Computed values

Within PBE0@PBE, K2WO4 (potassium tungstate) in C2/m, no. 12 is found to have a theoretical lowest direct bandgap of 7.195 eV.